Cl substituting for S (site 1 of 3) in a sheet of NbMoS3Se (8.33% Cl) was studied in GFN1-xTB (tight binding) (remark: doubtful: the average over energy may be far from the value at the Fermi level itself, and can even change the other way), where its density of states within about 0.4 eV of the Fermi energy equals 0.527 states/eV per atom.
Within PBE, the point defect Ru(Co) in CsCl-type cobalt monosilicide (substitution level 1/16) (remark: doubtful: the average over energy may be far from the value at the Fermi level itself, and can even change the other way) is found to have a density of states within about 0.4 eV of the Fermi energy of 0.616 states/eV per atom and a spin polarization around the Fermi energy of -31.07 %.
Within LAK, Mn substituting for Re in Re2Al in I4/mmm (1 in 18) is found to have a density of states within about 0.4 eV of the Fermi energy of 0.442 states/eV per atom.
Within PW91, Pd₄SiGe₃ in R3 (remark: doubtful: the average over energy may be far from the value at the Fermi level itself, and can even change the other way) is found to have a density of states within about 0.4 eV of the Fermi energy of 0.367 states/eV per atom.